DFT results

[DD-PBE0] interstitial O₂ molecule in 1:3:6 amorphous In-Ga-Zn oxide (ratio In:Ga:Zn), n-type limit with EF at the CBM, vs. O₂ gas (remark: a learned potential made the glass; not checked against measurements, and a related check on crystals missed; without dispersion): standard deviation over sites beside voids of the formation energy (charge 0) = 0.42 eV, standard deviation over sites beside voids of the formation energy (charge -1) = 0.28 eV, standard deviation over sites beside voids of the formation energy (charge -2) = 0.45 eV
[DFT-r2SCAN] molecular O₂ interstitial defect in amorphous InGaO (In/Ga = 1/1), n-type limit with EF at the CBM, vs. O₂ gas (remark: a learned potential made the glass; not checked against measurements, and a related check on crystals missed; without dispersion): standard deviation over sites beside voids of the formation energy (charge 0) = 0.37 eV, standard deviation over sites beside voids of the formation energy (charge -1) = 0.28 eV, standard deviation over sites beside voids of the formation energy (charge -2) = 0.51 eV
[DD-PBE0] an interstitial N2 molecule in amorphous In-Ga-Zn oxide (In:Ga:Zn = 2:3:1), Fermi level at the conduction band minimum, against N2 gas (remark: a learned potential made the glass; not checked against measurements; without dispersion): standard deviation over sites beside voids of the formation energy (charge 0) = 0.50 eV
[DFT-HSE06] one added water molecule (whole or as two hydroxyls) in amorphous In-Ga oxide (In:Ga = 1:2), Fermi level at the conduction band minimum, against water vapour (remark: a learned potential made the glass; not checked against measurements, and a related check on crystals missed; without dispersion): standard deviation over sites beside voids of the formation energy (charge 0, as two hydroxyls) = 0.49 eV, standard deviation over sites beside voids of the formation energy (charge 0, as a whole molecule) = 0.33 eV